compound & space group & system & experimental value & functional & density [g/cm3] & mean nearest-neighbour (NN) spacing [Å] & distance from bismuth to the closest atom in its first coordination shell [Å] & longest Bi bond length in the first coordination shell [Å] & strain along the (110) plane normal [%] \\
\hline
cubic bismuth monotelluride & Fm$\bar{3}$m & +0.5% biaxial strain in the (110) plane & unstrained BiTe (tsumoite, P-3m1): density 8.16 g/cm³ (natural mineral, directly measured) & PBE & 8.104 & 3.248 & 3.248 & 3.269 & -0.782 \\